r²SCAN ΔSCF on r²SCAN+rVV10 geometries run on bare amorphous InGaZnO4, surface Zn atom (bonded to 3 O, and to C of the adsorbate; 0.9 Å below the adsorbate-free surface's top heavy atom) beside intact adsorbed GaEt3, coverage 0.86 per nm² (remark: its lab check passed, but had no case like this; one small patch, and a learned potential made the glass; partly dissociated, with a bond stretched by over 18%; at best metastable, as a reacted form is lower) finished: Zn 2p3/2 binding energy shift relative to the substrate peak = 0.49 eV, initial-state part of BE(Zn 2p3/2) − BE(substrate Zn 2p3/2) = 0.61 eV, Zn 2p3/2 core-level shift from the substrate line (final-state part only) = -0.12 eV